Calculated properties

trigonal ordered CaS0.5Se0.5 (P3m1), on the lattice of Cd2SSe by r²SCAN -> calculated direct gap Eg,dir 4.250 eV
rhombohedral ScCu3Se3 (R-3), at 10 GPa by vdW-DF -> me* 0.91 m₀
cubic SrTaO3 by MACE-MPA-0 (machine-learned potential) (remark: without LO-TO splitting) -> highest-frequency Γ mode without LO–TO splitting 559 cm^-1
tetragonal La2CrO6 (I-42m), on the lattice of La2MoO6 by PBEsol+U (remark: doubtful) -> directional harmonic mean hole mass ⟨1/mh*⟩⁻¹ 3.109 m₀
AgInSn (P3m1) by PBE -> a-axis lattice constant 3.384 Å, unit-cell edge length c 7.266 Å, volumetric mass density 7.869 g/cm³, nearest-neighbor distance averaged over all atoms 2.995 Å
trigonal ordered PdCoSe0.5S0.5Te (P3m1) by PBEsol (remark: doubtful: it includes the strain energy of another functional's geometry) -> E_f -0.2 eV per atom
cubic Hf4Co7Ge6 (Im-3m) by rev-vdW-DF2 -> calculated electronic band gap 0.0 eV
monoclinic ordered W0.5Mo0.5S1.5Se0.5 (Cm), +0.75% biaxial strain in the (100) plane by PBE -> me* 0.58 m₀
orthorhombic ZrMoSi2 (Pmm2) by LDA -> mean density of states in a window of roughly ±0.2 eV centred on EF 0.455 states/eV per atom, average electron speed at the Fermi level 5.437 10⁵ m/s, Voigt–Reuss–Hill shear modulus 65.60 GPa, E_VRH 173.8 GPa, Poisson's ratio (Hill) 0.325, isotropic aggregate VP 6.293 km/s
monoclinic Bi5SbSe4Te5 (Cm) by GFN1-xTB (tight binding) -> bulk modulus B 39 GPa
monoclinic Na5InGe2 (P21/m), +1.6% uniaxial strain along [100] by PBE+D3 (remark: doubtful: the average over energy may be far from the value at the Fermi level itself, and can even change the other way) -> mean density of states in a window of roughly ±0.4 eV centred on EF 0.177 states/eV per atom
rhombohedral Ti5Al2C3 (R-3m), -3% biaxial strain in the (0001) plane by PBE -> mean density of states in a window of roughly ±0.2 eV centred on EF 0.366 states/eV per atom, E_strain 29.50 meV per atom, average in-plane stress (tensile positive) -12.36 GPa
orthorhombic In2GaAs3 (Imm2), +1% biaxial strain in the (001) plane by SevenNet-l3i5 (machine-learned potential) -> lowest zone-center optical phonon frequency (negative if imaginary) 57.55 cm^-1
monoclinic ordered MoSe0.75Te1.25 (Pm) by HSE06@PBE -> calculated electronic band gap 1.0 eV
GaAlNP (P3m1) by PET-OMat-S (machine-learned potential) -> atomic volume 16 Å^3/atom
cubic Li2AgTl (Fm-3m), on the lattice of Li2AgSn by PBEsol -> calculated electronic band gap 0.0 eV